At the rev-vdW-DF2 on r²SCAN+rVV10 geometries level, the reaction Si-O + HF → Si-F + H-O of one molecule with one Si-O bond in organosilicate glass (SiCOH) with one methyl group to each Si (modelled as Si22C22O33H66) (at one 1.63 Å bond picked as typical, with the attacked Si bonded to 3 O and 1 C, and the leaving O to 2 Si at an angle of 148° to the bond) (remark: the same calculation in r2SCAN+rVV10 missed its lab check on reaction energies; the glass is a bond-switching model) shows a ΔEr with respect to the isolated gas molecule and the empty glass host (exothermic if < 0) of -0.20 eV. At the RPBE//r²SCAN+rVV10 level, the reaction As (second layer) + Si (top layer) → As (top layer) + Si (second layer) (direct exchange between the top two layers; the two bonded atoms swap places directly, with no adatom or vacancy to help) on clean silicon (001) 2×1 surface under an equibiaxial in-plane strain of +1.5% (2.44 nm² cell) (remark: not checked against measurements; a bare dimer is flat rather than buckled in some state; on this stretched face a flat dimer may be lower) shows a ΔE_rxn of -0.68 eV. According to RPBE//rev-vdW-DF2, the loss of one H atom from adsorbed CHCHO to the Mo(321) surface, leaving CCHO* and H* (remark: not checked against measurements) has a reaction energy with each species adsorbed separately of -0.55 eV. At the RPBE//rev-vdW-DF2 level, O loss from adsorbed HCO to give CH* and O* on the Co/Si termination of CoSi(100) in the presence of preadsorbed Si (13.7 atoms nm⁻²) (1.17 nm² cell) (remark: not checked against measurements; the surface itself rearranges) shows a reaction energy with each species adsorbed separately of -1.08 eV.